Calculated properties

At the SevenNet-l3i5 (machine-learned potential) level, In3BiSb4O12 [P1] (remark: doubtful: the cell and its end members may not have kept one structure) shows an energy of mixing from BiSbO3 and InSbO3 in the Pna21 structure of 10.95 meV/atom.